Simulation summary

- 3C-silicon carbide, +1% uniaxial strain parallel to [110]: GFN1-xTB (tight binding) (remark: doubtful: the result may have an error that comes from the set-up or the analysis) electron effective mass 0.43 electron masses; vs observed: unstrained SiC (zincblende, F-43m): electron mass 0.31 m_e
- antifluorite sodium selenide (Fm-3m): DFT (PBEsol) electron effective mass 0.23 electron masses